First-principles data

Crystal & Space group & Case & Method & Remark & Result \\
\hline
α-quartz SiO2 & P3221 & Zr on Si's site next to interstitial H, charge +1 & r2SCAN & such values missed their lab check & initial-state O 1s BE shift vs. pristine bulk (one atom, 1.0 Å from defect center) 2.93 eV; initial-state O 1s BE shift vs. pristine bulk (one atom, 2.1 Å from defect center) 0.88 eV; initial-state O 1s BE shift vs. pristine bulk (one atom, 2.7 Å from defect center) 0.77 eV; initial-state O 1s core-level binding-energy shift relative to the perfect crystal (single atom 3.0 Å from the defect center, lower value of the 2 inequivalent sites at that distance) 0.77 eV; O 1s BE shift vs. defect-free bulk in the initial-state approximation (single atom 3.0 Å from the defect centre, higher-valued of 2 environments at this distance) 1.25 eV; initial-state O 1s BE shift vs. pristine bulk (one atom, 3.1 Å from defect center) 1.17 eV \\
baddeleyite-type hafnium(IV) oxide & - & pair made of Zr replacing Hf and an O-site vacancy, charge state +2, at the O site coordinated by 3 Hf at 2.04–2.14 Å & r2SCAN & such values missed their lab check & initial-state O 1s core-level binding-energy shift relative to the perfect crystal (single atom 3.1 Å from the defect center, lower value of the 2 inequivalent sites at that distance) 0.42 eV; O 1s BE shift vs. defect-free bulk in the initial-state approximation (single atom 3.1 Å from the defect centre, higher-valued of 2 environments at this distance) 0.60 eV; initial-state O 1s core-level binding-energy shift relative to the perfect crystal (single atom 3.2 Å from the defect center, lower value of the 2 inequivalent sites at that distance) 0.56 eV; O 1s BE shift vs. defect-free bulk in the initial-state approximation (single atom 3.2 Å from the defect centre, higher-valued of 2 environments at this distance) 0.93 eV; initial-state O 1s BE shift vs. pristine bulk (one atom, 3.3 Å from defect center) 0.39 eV; initial-state O 1s BE shift vs. pristine bulk (one atom, 4.2 Å from defect center) 0.34 eV \\